Computed values

[r2SCAN] a-In–Ga–Zn–O with cation ratio In:Ga:Zn = 5:1:3, O atom (bonded to 2 In and 2 Zn; to 3 In and 2 Zn without the defect; 2.70 Å from the defect) at an O vacancy holding two H (charge 0; as two H on metals; the missing O was bonded to 3 In and 1 Zn; nearest metals In at 2.0 Å, In at 2.5 Å, Zn at 2.5 Å, In at 2.7 Å and In at 2.8 Å) (remark: such values missed their lab check; a learned potential made the glass; includes a lasting rearrangement of the glass; the sign means little, as η is near 1): oxygen-17 quadrupolar coupling C_Q = 2.55 MHz, asymmetry parameter of the nuclear quadrupole interaction = 0.92
[HSE06 on r2SCAN geometries] non-crystalline InGaZnO4, O atom (bonded to 2 In and 2 Zn; 3.29 Å from the defect) at interstitial H (charge +1; as a hydroxyl; nearest metals Zn at 2.3 Å, Zn at 2.6 Å, Zn at 2.6 Å, Zn at 2.7 Å and Ga at 2.8 Å) (remark: such values missed their lab check; a learned potential made the glass): oxygen-17 quadrupolar coupling C_Q = -3.12 MHz
[r2SCAN] a-In–Ga–Zn–O with cation ratio In:Ga:Zn = 2:1:1, O atom (bonded to 2 In, 1 Ga and 1 Zn; 3.39 Å from the defect) at interstitial H (charge +1; as a hydroxyl; nearest metals Zn at 2.5 Å, In at 2.5 Å, In at 2.6 Å, Ga at 2.7 Å and In at 3.1 Å) (remark: such values missed their lab check; a learned potential made the glass): oxygen-17 quadrupolar coupling C_Q = 3.21 MHz, asymmetry parameter of the nuclear quadrupole interaction = 0.38
[HSE06 on r2SCAN geometries] a-In–Ga–Zn–O with cation ratio In:Ga:Zn = 1:3:2, O atom (bonded to 1 In, 1 Ga and 2 Zn; 3.61 Å from the defect) at an O vacancy holding two H (charge 0; as two H on metals; the missing O was bonded to 1 Ga and 3 Zn; nearest metals Ga at 1.8 Å, Zn at 2.0 Å, Zn at 2.2 Å, Zn at 2.2 Å and Ga at 3.0 Å) (remark: such values missed their lab check; a learned potential made the glass): oxygen-17 quadrupolar coupling C_Q = -1.93 MHz